## PdSnS (space group Pca21)
r2SCAN meta-GGA results
remark: may be too low, without LO-TO splitting
highest phonon frequency: 321 cm-1